crystal, symmetry, theory, result
chalcopyrite zinc silicon diphosphide, I-42d, "at 0 K, r2SCAN", largest linear electro-optic coefficient at constant strain 2.56 pm/V; clamped Pockels figure of merit n³r maximised over direction 74.9 pm/V; maximum clamped n³r/ε (ε along the applied field) 6.67 pm/V
hexagonal potassium strontium fluorocarbonate, P-6m2, "at 0 K, r2SCAN", largest linear electro-optic coefficient at constant strain 4.88 pm/V; maximum clamped n³r/ε (ε along the applied field) 1.34 pm/V; clamped Pockels figure of merit n³r maximised over direction 17.7 pm/V
triclinic SbAs3S6, P-1, "at 0 K, the Pockels tensor", largest linear electro-optic coefficient at constant strain 0.00 pm/V; best-direction ratio of clamped n³r to the dielectric constant along the field 0.00 pm/V; maximum clamped electro-optic figure of merit n³r 0.00 pm/V
rhombohedral KZn2(BO3)Br2, R32, "at 0 K, r2SCAN", largest linear electro-optic coefficient at constant strain 0.49 pm/V; maximum clamped n³r/ε (ε along the applied field) 0.43 pm/V; clamped Pockels figure of merit n³r maximised over direction 1.9 pm/V